DFT results

Crystal & Space group & Case & Method & Remark & Result \\
\hline
Sn$_{2}$Ge$_{3}$C & Imm2 & - & AM05 & - & N(E) within ~0.2 eV of E$_{F}$ 0.125 states/eV per atom \\
MgCdZn$_{2}$Se$_{4}$ & Pmm2 & - & PBEsol & - & frequency of the lowest Γ-point optical mode (negative values denote imaginary frequencies) 40.17 cm^-1 \\
Ag$_{3}$AuCu$_{2}$Sn$_{2}$ & Amm2 & - & SevenNet-0 (machine-learned potential) & - & frequency of the lowest Γ-point optical mode (negative values denote imaginary frequencies) 26.08 cm^-1 \\
SrCaSi & F$\bar{4}$3m & - & HSE06 & - & enthalpy of formation -0.42 eV/atom \\
LiIn$_{2}$AsS$_{2}$ & I$\bar{4}$m2 & - & LAK & - & hole eff. mass (directional harmonic avg.) 0.398 m₀ \\
Nb4Co3Ir & I4/mmm & -4.5% uniaxial strain along [110] & PET-MAD-S 1.6 (machine-learned potential) & without LO-TO splitting & highest Γ-point phonon frequency 288 cm^-1 \\
LaIBr$_{2}$ & Cmc2$_{1}$ & - & HLE17 & doubtful & calculated band-gap energy 1.23 eV \\
MgCdSTe & P3m1 & uniaxial strain ε = +1% along [0001] & optPBE-vdW & without LO-TO splitting & highest Γ-point phonon frequency 331 cm^-1 \\